First-principles data

aqueous-phase conversion of [Hf(OH)₆]²⁻ to [Hf(C₂H₂O₃)(OH)₄]²⁻ with uptake of one C₂H₄O₃ and release of 2 H₂O, ligand, in any protonation state: glycolate by r²SCAN-D4/SMD//B3LYP-D4 with 12 explicit outer waters (remark: not checked against measurements, and ωB97M-V/SMD's mean absolute error on binding constants is 2.5 log units; a structure keeps a stray imaginary mode) => log K at 25 °C 10.3
(001)-oriented ferroelectric PbTiO₃ film (P4mm) sandwiched between short-circuited ruthenium-terminated RuAl(001) electrodes, 16 cation planes, lower termination TiO₂, upper termination PbO, CsCl-structured RuAl electrodes epitaxially strained to the film, no intermixing, single domain by RPBE on r²SCAN+rVV10 geometries (remark: not checked against measurements; the electrode is strained by up to 8.0%; carriers spilled into the film in r2SCAN+rVV10, so barriers and fields reflect a pinned band edge, not the interface) => average electron barrier of the two contacts, poled up minus poled down 0.49 eV
a-Ga-Zn-O (cation ratio Ga:Zn = 1:1), Ga atom (with a share of the trapped electrons; neighbours O at 1.88, 1.91 and 1.92 Å; nearest metal Ga at 2.54 Å; 1.66 Å from the defect) at an O vacancy (charge 0; the missing O was bonded to 2 Ga and 1 Zn; nearest metals Ga at 1.5 Å, Ga at 1.7 Å, Zn at 2.5 Å, Ga at 3.5 Å and Ga at 3.8 Å) by LAK on r²SCAN geometries (remark: such values missed their lab check; a learned potential made the glass) => C_Q (e²qQ/h) of ⁷¹Ga -15.5 MHz, EFG asymmetry parameter η 0.74
sinoite (Si₂N₂O), Al_Si-Al_Si complex, charge 0, spin 1, about C1 symmetry, nucleus: Al with 1 O at 1.68 Å and 3 N at 1.79 to 1.89 Å, part of the defect, 1.86 Å from the atom with the most spin by PBEsol on HSE06 geometries (remark: the isotropic part lacks core polarization) => isotropic ²⁷Al HFCC -17.1 MHz, b(²⁷Al) = (A_∥ − A_iso)/2 -0.28 MHz
Si(110), with one H on each top Si atom, etch step (*Si)(*SiH)2Si• + IF5(g) → (*Si)(*SiH)2SiF + IF4(g) (the dangling bond taking F from IF5), 1.25 nm² cell by HSE06-D3(BJ)//r²SCAN+rVV10 (remark: its k-points omit Γ, so the gap may be too wide) => lowest unoccupied eigenvalue of the reacted slab, referenced to the vacuum level, with no gas-phase products present -3.18 eV
the gas-phase dissociative ionization e⁻ + MnCp(CO)2(CNMe) → Mn(CO)2(CNMe) + Cp⁺ + 2 e⁻, CNMe: methyl isocyanide by r²SCAN-D4//ωB97X-D3(BJ) (remark: the double hybrid and the other functionals disagree) => 0 K thermochemical threshold energy 12.82 eV
Si vacancy defect near the (001) Si/Si₂N₂O interface, 0.9 Å into the Si from interface 1, at a site bonded to 2 N + 2 Si by HSE06 (remark: one site in one model; one charge is only metastable; a nearby site is lower; a lower state of another sort isn't counted; includes a wider rearrangement of the stack; its rebonding leaves an atom further out short of a bond; not converged with the cell's size; this method missed its lab check) => trap energy E_T − E_V for the -2/-3 transition, referenced to the Si valence band 1.73 eV, energy from the -2/-3 defect level up to the conduction band minimum of silicon -0.60 eV, trap energy E_T − E_V for the -2/-3 transition, with respect to the a-Si₂N₂O valence band 3.23 eV, E_C − E_t (-2/-3, a-Si₂N₂O) 1.78 eV
magnesium-doped BAs (F-43m) with a dopant concentration of 5.7×10²⁰ atoms/cm³ (1.56% of the boron replaced), neutral dopants arranged periodically, fixed undoped r2SCAN cell, without spin-orbit interaction by r²SCAN (remark: the same calculation in HSE06 missed its lab check) => optical mass m_opt of the pristine host in the rigid-band approximation (RBA) at equivalent hole doping 0.327 m0, unscreened plasma energy E_p for an equal density of holes in the frozen band structure of the undoped crystal 1.55 eV
substitutional Au on the Si site with added H near the SiO₂/Si(001) interface, located in Si, interface 1 at a distance of 3.6 Å by HSE06 (remark: one site in one model; not checked against measurements) => binding energy (positive = bound) relative to interstitial H located 7.1 Å into the Si, with the Fermi level at the Si valence band maximum 1.02 eV, E_b (relative to H_i at 7.1 Å depth in Si, E_F = E_V + E_g/2 of Si, positive if bound) 1.55 eV, E_b (relative to H_i at 7.1 Å depth in Si, E_F = E_C of Si, positive if bound) 1.18 eV
bare (110) surface of RuAl, ordered monolayer of the phosphonic acid C12H11O3P (R-PO(OH)2 → RPO3H* + ½ H2, R = biphenyl-4-yl) by rev-vdW-DF2 (remark: not checked against measurements; r2SCAN+rVV10's magnetism here may be an artefact; a small difference, which magnifies errors) => differential reaction energy per molecule from 3.19 to 3.99 molecules/nm² (negative = favorable) -2.5 eV
fluorinated monoclinic ZrO2(001), with 7.5 bridging F per nm², recoil ejection of Zr from the surface, kick along the outward normal to the Zr atom, which has 4 Zr-O and 2 Zr-F bonds to the surface and lies 1.14 Å below the highest atom, 1.07 nm² cell at 0 K, one trajectory after a recoil of 13.94 eV by r²SCAN molecular dynamics => ΔPE at 141.26 fs 9.72 eV, ΔPE at 186.18 fs 9.80 eV, ΔPE at 235.54 fs 10.22 eV
O_i near the a-HfO₂/a-SiO₂ interface, within amorphous HfO₂, 3.4 Å off interface 2, attached to 2 O in charge state q = +2, to 4 Hf in charge state q = -2 by TASK (remark: one site in one model; includes a wider rearrangement of the stack; the defect moves or rebonds away from this site; the same calculation in HSE06 missed its lab check) => spacing of the (q/q−1) and (q+1/q) charge transition levels, U_eff = ε(q/q−1) − ε(q+1/q), at q = -1 -1.10 eV
an O vacancy near the interface of SiO2 on Si0.75Ge0.25(001) strained to Si, 4.2 Å into the amorphous SiO2 from interface 1, at a site bonded to 2 Si, Fermi level at the VBM of Si0.75Ge0.25, against O2 molecules by r²SCAN (remark: one site in one model; not checked against measurements) => formation energy for a defect charge of 0 5.52 eV
4H-SiC, Al_Si-Mg_Si complex, 4H polytype, charge -1, spin 1, on the hexagonal site of Si and the quasi-cubic site of Si, about Cs symmetry, nucleus: Mg with 4 C at 2.06 to 2.15 Å, part of the defect, 2.13 Å from the atom with the most spin by r²SCAN on HSE06 geometries (remark: the isotropic part lacks core polarization) => ²⁵Mg isotropic hyperfine coupling constant 3.27 MHz, b(²⁵Mg) = (A∥ − a)/2 1.70 MHz
a-Ga-Zn-O (cation ratio Ga:Zn = 2:1), 96 O atoms, quenched, defect-free, sample ID 6 by r²SCAN with semicore states (remark: such values missed their lab check; a learned potential made the glass) => absolute oxygen-17 quadrupolar coupling C_Q averaged over all oxygen atoms 4.82 MHz, site-averaged magnitude of the ¹⁷O NMR quadrupolar coupling C_Q (80 sites with 3 metal atoms in the first coordination shell) 5.18 MHz, site-averaged magnitude of the ¹⁷O NMR quadrupolar coupling C_Q (14 sites with 4 metal atoms in the first coordination shell) 2.80 MHz
extra Sn atom in porous OSG (SiCOH) with CH3:Si = 2:3, ε_F = E_g/2, referenced to the VBM by PBEsol on r²SCAN geometries (remark: not checked against measurements; the glass is a bond-switching model; a higher charge may be more stable; no lower charge was tried) => energetically favoured charge state 0.00 e
SiH(CH3)3 adsorbed on Mo(110) precovered with 2.9 (CH3)3CN per nm², 1.75 nm² cell by rev-vdW-DF2 => adsorbate C–Si bond length 1.88 Å, adsorbate Si–H bond length 1.50 Å
AlH2Cp adsorbed on Al-terminated NiAl(100) by rev-vdW-DF2 (remark: an adsorbate's ring lies on the surface, and has nearly left its metal) => adsorbate Al–H bond length 1.75 Å
surface step ZrF₄* + SiH₃* → ZrF₃* + SiH₃F* at the Si-terminated (021) surface of ZrSi₂ (axes c < a < b) by harmonic transition-state theory on RPBE//rev-vdW-DF2 (remark: the saddle is only one stage's, and another may be higher; DFT didn't follow the whole path) => log10 of the forward reaction rate per site in s⁻¹ at unit coverages and 200 °C -0.2, log10 of the forward reaction rate per site in s⁻¹ at unit coverages and 300 °C 2.1, log10 of the forward reaction rate per site in s⁻¹ at unit coverages and 400 °C 3.8, log10 of the reverse rate coefficient in s⁻¹ per surface site at 300 °C, for unit coverages of the reacting species 5.8
tetragonal Al1 In1 P2 in #115, substitutional Bi on the Al site by DD-RSH-CAM (remark: spin-orbit coupling matters here, and is left out; a charge may not be stable) => ε(0/-) − E_v 2.32 eV, E_c − ε(0/-) 0.05 eV
ZrB2 in P6/mmm, Ti migration by the interstitial mechanism by r²SCAN => QTAIM charge of Ti in the ground-state configuration 0.80 e, Ti magnetic moment in the lowest-energy configuration 0 μB, relaxation volume Ω_rel of the lowest-energy state 24.4 Å³, closest Ti-Zr contact in the lowest-energy structure 1.93 Å, closest Ti-B contact in the lowest-energy structure 2.12 Å
the third transition state in the aqueous oxidation of the Ge-Si bond of Ge(OH)F2-SiH3 (a cluster model of SiGe) by H2O2, 3 further explicit waters, etchant at 1 mol/L, multistep oxidation; at this point: Si-O forms, Si-O breaks and 2 H transfers by B3LYP-D4/C-PCM => length of the Ge–Si bond to the leaving group 5.474 Å, imag. freq. (abs. value) 350 1/cm
amorphous mixed oxide of indium, gallium and zinc in the atomic proportions 1:1:4, O atom (bonded to 1 In and 3 Zn; 3.51 Å from the defect) at an O vacancy (charge +2; the missing O was bonded to 4 Zn; nearest metals Zn at 1.9 Å, Zn at 2.0 Å, Zn at 2.2 Å, Zn at 2.5 Å and Zn at 3.4 Å) by LAK on r²SCAN geometries (remark: such values missed their lab check; a learned potential made the glass; includes a lasting rearrangement of the glass) => ¹⁷O quadrupolar coupling constant C_Q 2.09 MHz
p(2×2)-O/Ir(111) (0.25 ML, fcc hollow), Cl atom (bonded to Si, and to Ir of the surface) of intact adsorbed SiMe2Cl2, at a coverage of 0.98/nm² by RPBE ΔSCF on r²SCAN+rVV10 geometries (remark: not checked against measurements; at best metastable, as a reacted form is lower) => core-level Cl 2p3/2 binding-energy shift (relative to Cl bonded to Si in gaseous SiMe2Cl2, after adding the adsorbate-free surface's work function) -0.94 eV